Calculated properties

MoSi2 (space group I4/mmm), La migration by the vacancy mechanism, on Si's site, paired with a vacancy of Si / PBEsol on r2SCAN geometries (remark: the same calculation in r2SCAN missed its lab check; may not be converged with the cell's size) / extrinsic diffusion activation energy (fixed vacancy concentration): -0.43 eV
molybdenite (MoS2) (space group P63/mmc), defect pair of O at the S position and P at the S position (O(S)–P(S)), 2H polytype, at the measured lattice, charge -1, C3v symmetry, local vibrational mode: the 3rd highest of 3, mostly of atoms other than the defect's O and P, in a phonon gap / RPBE (remark: its lab check passed, but had no case like this) / wave number within the harmonic approximation: 242 cm^-1
Al2Sc (space group Fd-3m), freestanding [110]-oriented nanowire, 1.19 nm in diameter,, Al22Sc11 per period, 33 atoms in total / RPBE on rescaled r2SCAN geometries (remark: not checked against measurements) / E − E_bulk per atom at 0 K: 0.520 eV atom⁻¹ / excess energy normalized by the nominal surface area at 0 K: 1.35 J m⁻²
V_In close to the interface of HfO2 and In-terminated InAs(001), 6.7 Å into the InAs from interface 2, the lower cation-terminated (001) face of InAs against HfO2, at a site bonded to 4 As / r2SCAN meta-GGA (remark: one site in one model; the defect moves or rebonds away from this site; a broken-symmetry spin state; the same calculation in HSE06 missed its lab check) / effective correlation energy U_eff at charge state 0: -0.12 eV / effective correlation energy U_eff at charge state -1: -0.37 eV
a-Ga-Zn-O (cation ratio Ga:Zn = 1:2), O atom (neighbours Zn at 1.93 Å (which has 4 O), Zn at 2.02 Å (4 O), Zn at 2.04 Å (4 O), Ga at 2.11 Å (5 O)), quenched sample #7, defects: none, rearranged to lower energy, broadening: 1 eV, energy calibration: measured ZnO peak / LAK with a full core hole on r2SCAN geometries (remark: not checked against measurements; a learned potential made the glass) / oxygen K-edge photoabsorption cross section at peak 1 of 4: 0.80 Mb / absolute height of the 2nd of 4 peaks in the oxygen K-edge absorption spectrum: 0.77 Mb / O K-edge absorption cross section at the 3rd of 4 peaks: 0.72 Mb / photoabsorption cross-section σ at O K-edge peak 4 of 4: 0.57 Mb
h-BN (space group P63/mmc), defect pair of Al at the B position and a B-on-N antisite (Al(B)–B(N)), at the measured lattice, charge -2, atom: Al with 2 N at 1.77 Å and 1 B at 1.88 Å, part of the defect / PBEsol ΔSCF on r2SCAN geometries (remark: such values missed their lab check, which had only other elements) / Al 2p XPS chemical shift vs. Al on the B site (q = 0): -2.39 eV
Cl loss from adsorbed AlCl3 to give AlCl2* and Cl* on Al/Ir-terminated IrAl(110) with 3.9 atoms/nm² of predeposited Al, cell cross-section 1.02 nm^2 / rev-vdW-DF2 (remark: this method missed its lab check on clean surfaces' barriers; it may split as it lands) / activation energy from the adsorbed reactant: 0.66 eV
Al3Sc (space group Pm-3m), L12, (110)[001] shear, remaining stress components relaxed to zero / DFT (PBEsol) (remark: the same calculation in r2SCAN missed its lab check; in r2SCAN an instability sets in before the peak) / ideal shear strength τ_max (first peak of true stress vs. strain): 17.5 GPa